First-principles data

Crystal; Space group; System; Method; Remark; Result
bare Pt(111) surface; -; ordered monolayer of the thiol C10H5F17S (R-SH → RS* + ½ H2, R = 1H,1H,2H,2H-perfluorodecyl); optB88-vdW on rev-vdW-DF2 geometries; "not checked against measurements; a small difference, which magnifies errors"; "energy change per molecule added on taking the packing density from 2.50 to 3.00 per nm² (negative if energy is released) -1.9 eV; energy change per molecule added on taking the packing density from 3.00 to 3.75 per nm² (negative if energy is released) -2.2 eV"
reaction Mo(PhEt)2* → Mo(PhEt)* + PhEt* on Mo(110) precovered with 1.1 PhEt per nm²; -; 1.75 nm² cell, PhEt: ethylbenzene; optB88-vdW//rev-vdW-DF2; "the same calculation in rev-vdW-DF2 missed its lab check on clean surfaces' barriers; only an estimate, as no saddle converged"; energy barrier for the surface reaction from the adsorbed initial state 1.08 eV
adsorbed Mo(PF3)6 on tetragonal MoSi2(112) (Si termination, 3.6 I/nm² preadsorbed); -; cell cross-section 1.65 nm^2; rev-vdW-DF2; -; "net Bader charge of the adsorbate -0.11 e; adsorption-induced work function change -0.06 eV; highest harmonic vibrational frequency of the adsorbate 912 cm⁻¹"
baddeleyite-type hafnium(IV) oxide; -; nitrogen–niobium defect pair (NO–NbHf), charge -1, spin 1/2, on the O site with 4 Hf at a mean 2.20 Å, about C1 symmetry, nucleus: O with 2 Hf at 2.03 to 2.12 Å and 1 Nb at 2.10 Å, 2.1 Å from the atom with the most spin; PBEsol on HSE06 geometries; the sign means little, as η is near 1; quadrupolar coupling constant χ of oxygen-17 1.08 MHz
short-circuited bottom SrRuO3(001) (SrO-terminated) / tetragonal P4mm PbTiO3(001) / top Pt(001) capacitor; -; 17 cation planes thick, ending in TiO2, cubic perovskite SrRuO3 and fcc Pt strained to fit the film, abrupt single-domain model, polarized away from the top interface, at the interface that the polarization points away from; r²SCAN+rVV10; not checked against measurements; "N_contacts/A for O(film)–Pt(electrode) 13.3 per nm²; minimum distance between O in the film and Pt in the electrode 2.09 Å; mean separation of film O and electrode Pt atoms in contact across the interface 2.09 Å; N_contacts/A for Ti(film)–Pt(electrode) 26.6 per nm²; minimum distance between Ti in the film and Pt in the electrode 3.02 Å; mean separation of film Ti and electrode Pt atoms in contact across the interface 3.02 Å"
(0001) surface of β-Si3N4 bearing 6.0 NH2 and 6.0 NH per square nanometer; -; "band of the antisymmetric C-H stretch of CH3 bonded to N (the lower in wavenumber of 2 such; 2 modes per cell) at the reacting site before the step N-Hf(NH2)(NEtMe)2* + NH3 → N-Hf(NH2)2(NEtMe)* + HNEtMe (earlier: Hf(NEtMe)4 binds at N-H and loses NEtMe as HNEtMe, then NH3 replaces the grafted group's NEtMe with NH2, releasing HNEtMe), supercell cross-section 1.5 nm²"; r²SCAN+rVV10; -; "⟨d⟩ of the stretching bonds 1.103 Å; interatomic force constant along the bond axis, from the Cartesian Hessian 26.7 eV/Å²"
TS for inward diffusion of O at Ir(111); -; 15.5 atoms of O per nm² adsorbed (9 per cell), weakest-bound atom between its most favourable site at most 2.15 Å below the surface and its most favourable site 2.15–4.3 Å below, the others remaining on the surface; rev-vdW-DF2; the saddle leads to a state with a displaced host atom; "height h of O above the top atoms of the bare surface -1.73 Å; shortest d(O–Ir) 1.85 Å; distance from O to its nearest O neighbor in the adlayer 3.10 Å; partial charge on O from Bader analysis -0.85 e"
amorphous InGaO_x (In/Ga = 1/2); -; "Ga atom (bonded to 5 O; 3.69 Å from the defect) at an O vacancy (charge 0; the missing O was bonded to 2 In and 1 Ga; nearest metals Ga at 1.6 Å, In at 1.7 Å, In at 2.7 Å, In at 2.9 Å and Ga at 3.4 Å)"; r2SCAN meta-GGA; "such values missed their lab check; a learned potential made the glass; the sign means little, as η is near 1"; "C_Q (e²qQ/h) of ⁷¹Ga 23.1 MHz; EFG asymmetry parameter η 0.91"
amorphous GaZnO_x (Ga/Zn = 5/1); -; "O atom (neighbours Ga at 1.82 Å (which has 4 O), Ga at 1.85 Å (3 O), Ga at 1.86 Å (5 O); 2.46 Å from the defect) at an O vacancy holding one H (charge -1; as H on metal; the missing O was bonded to 3 Ga; nearest metals Ga at 1.5 Å, Ga at 1.5 Å, Ga at 1.8 Å, Ga at 3.3 Å and Ga at 3.5 Å)"; r2SCAN meta-GGA; "such values missed their lab check; a learned potential made the glass; metals trap two of the electrons; the sign means little, as η is near 1"; "¹⁷O quadrupolar coupling constant C_Q 4.64 MHz; EFG asymmetry parameter η 0.93"
hydroxylated bixbyite In2O3(111) surface with 3.4 bridging OH groups per nm²; -; "O atom (in CH3O; bonded to C, and to 2 In of the surface) of the adsorbed product of the step OH* + MeOH → OMe* + H2O, coverage 0.56 × 10¹⁴ cm⁻²"; r²SCAN ΔSCF on r²SCAN+rVV10 geometries; "not checked against measurements; the product may have lower forms"; "shift in oxygen 1s binding energy from that of oxygen bonded to hydrogen and carbon in methanol vapour -4.03 eV; initial-state part of the O 1s shift (relative to O bonded to H and C in gaseous MeOH) -1.04 eV; final-state (screening) part of the O 1s shift (relative to O bonded to H and C in gaseous MeOH) -2.99 eV"
normal As-As bond close to the interface between Al2O3 and the As-terminated GaAs(001) surface; -; 1.5 Å into the GaAs from interface 2, the lower As-terminated (001) face of GaAs against Al2O3, total charge 0, reaction: among the atoms of As-As + H2, a step that breaks As-As, As-H, As-H, O-Al and Al-H and forms As-H, As-H and As-H; RPBE; "one path at one site in one model; not checked against measurements"; "initial-state energy on the reaction path, measured from the bare neutral site and isolated H2 0.61 eV; final-state energy, E_FS, with the bare neutral site and H2 in the gas phase as the energy zero 0.35 eV"
reaction AlH2(N(CH3)3)* → AlH(N(CH3)3)* + H* on Al-terminated D023-ZrAl3(110); -; -; rev-vdW-DF2; this method missed its lab check; energy barrier for the surface reaction from the adsorbed initial state 0.36 eV
one Sc atom on free-standing monolayer 1H-WSe2 with a vacancy of one W and all its six Se neighbours; -; -; r²SCAN+rVV10; "not checked against measurements; the empty opening is metastable; leaving the opening costs more"; "penetration barrier through the sheet from the landing site 0.02 eV; barrier to cross the sheet from its most stable binding site 0.20 eV"
amorphous InZnO_x (In/Zn = 1/3); -; "O atom (bonded to 1 In and 3 Zn; 3.44 Å from the defect) at an O vacancy (charge 0; the missing O was bonded to 4 Zn; nearest metals Zn at 1.6 Å, Zn at 1.8 Å, Zn at 1.9 Å, Zn at 2.1 Å and Zn at 3.5 Å)"; r2SCAN meta-GGA; "such values missed their lab check; a learned potential made the glass"; "¹⁷O quadrupolar coupling constant C_Q -2.30 MHz; EFG asymmetry parameter η 0.50"
a free-standing (110) film of 8 cation layers cut from tetragonal (P42/nmc) ZrO2; -; indexed on a 3.6 × 3.6 × 5.2 Å cell, with 2 H2O taken up on each face per 26 Å² cell; r²SCAN+rVV10; "this method missed its lab check; the bare film is only metastable"; adsorption energy per H2O relative to the bare film (negative if favorable) -1.872 eV
HfZrO4; Pc; Cr on Hf's site, net spin 2 μB at charge 0 and 3 μB at charge -1; HSE06 hybrid DFT; "the host also self-traps holes; such energies were too low in their lab check"; "vertical transition energy for radiative hole capture, initial charge state -1 0.51 eV; vertical optical ionization energy, hole to the valence band, initial charge state 0 3.02 eV"
metal-ferroelectric-metal stack of (111)-oriented Pca2_1 Hf0.5Zr0.5O2 and Ir(111) electrodes at zero bias; -; 6 cation planes thick, ordered alloy, fcc Ir strained to fit the film, abrupt single-domain model, polarization counted from cubic fluorite, with 1/2 O added and 1/2 H added for each outermost cation at its top interface; TASK on r²SCAN+rVV10 geometries; "not checked against measurements; such voltages were far off in lab checks, mostly with the wrong sign"; V_bi at D = 0 (top electron barrier minus bottom) 0.50 V
α-aluminum(III) oxide; -; calcium–calcium defect pair (CaAl–CaAl), charge -1, spin 1/2, about C1 symmetry, nucleus: Al with 6 O at 1.82 to 1.97 Å, 1.92 Å from the atom with the most spin; HSE06 hybrid DFT; the isotropic part lacks core polarization; "isotropic hyperfine parameter a for ²⁷Al -18.2 MHz; ²⁷Al anisotropic hyperfine constant b (A∥ = a + 2b) 0.57 MHz"
aqueous hydrolytic cleavage of the Si-O bond of SiF3-OSi(OH)3 (SiO2 cluster model) with acetic acid assistance; -; associative pathway, 3 additional explicit waters, etchant concentration 1 mol/L; ωB97M-V/SMD//B3LYP-D4; this method missed its lab check; "Gibbs free energy of the reactant complex relative to the separated reactants at 25 °C 9.4 kJ mol⁻¹; Gibbs free energy of the first transition state (Si-O bond formation) relative to the separated reactants at 25 °C 14.0 kJ mol⁻¹; free energy of intermediate 1 (adduct) at 25 °C with respect to the separated reactants 3.1 kJ mol⁻¹; Gibbs energy at 25 °C of the second transition state, where the silicon–oxygen bond forms, referenced to infinitely separated reactants 25.6 kJ mol⁻¹; Gibbs free energy of the second intermediate (adduct) relative to the separated reactants at 25 °C 4.0 kJ mol⁻¹; ΔG(INT3, adduct) vs. separated reactants at 25 °C 22.0 kJ mol⁻¹"
bare hexagonal La2O3(0001); -; ordered monolayer of the sulfonic acid C18H38O3S (R-SO3H → RSO3* + H*, R = octadecyl, H* on a surface anion), 3.74 molecules per nm², 2 per cell; r²SCAN+rVV10 on rev-vdW-DF2 geometries; "not checked against measurements; includes a rearrangement of the surface"; reaction energy per molecule relative to the uncoated surface and gas-phase molecules (negative = favorable) -4.30 eV
H interstitial in amorphous In-Ga-Sn-Zn-O with atomic ratio In:Ga:Sn:Zn = 2:1:1:2; -; mean over sites, Fermi level at the conduction band minimum, against ½H2; HSE06 (relaxed in HSE06); "a learned potential made the glass; not checked against measurements"; "E_f (q = +1) -0.86 eV; formation energy in charge state -1 (hydride configurations only for charge -1) 1.23 eV"
wurtzite ZnO; P63mc; Si on O's site; HSE06 hybrid DFT; -; "Si–O nearest-neighbour bond length for charge +6 1.63 Å; Δr(Si) from the lattice site, q = +6 2.67 Å; Δr(Si) from the lattice site, q = +4 2.75 Å; Δr(Si) from the lattice site, q = +2 2.96 Å"
reaction SiH2I2* → SiH2I* + I* on Ni-terminated δ-Ni2Si(100) (axes b < a < c) precovered with 2.9 PF3 per nm²; -; cell cross-section 1.05 nm^2; optB88-vdW//rev-vdW-DF2; "the same calculation in rev-vdW-DF2 missed its lab check on clean surfaces' barriers; the layer rearranges into a higher form than its reference, and a lower one may exist"; "activation barrier for the back reaction starting from separately adsorbed products 1.02 eV; energy of the activated complex relative to the reactant in the gas phase -1.97 eV; difference in gas-referenced transition-state energy between the covered and clean surfaces (covered − clean) 0.28 eV"
2H-WSe2; P63/mmc; P on Se's site next to a vacancy of W, 2H polytype, at the measured lattice, charge -2, C1 but nearly Cs symmetry, local vibrational mode: the 2nd highest of 2; r2SCAN meta-GGA; "the ground state's spin is unsure; may depend on the cell's size and k-points; may lie within the host's longitudinal optical band"; "fraction of the mode's kinetic energy localized on the defect's P atom 0.76; kinetic energy fraction of the mode localized on a W neighbor at 2.43 Å from the defect P 0.10; kinetic energy fraction of the mode localized on a W neighbor at 2.44 Å from the defect P 0.09; kinetic energy fraction of the mode localized on a Se neighbor at 2.31 Å from the defect P 0.04; angle between the c axis and the displacement of the defect P atom 88 degrees"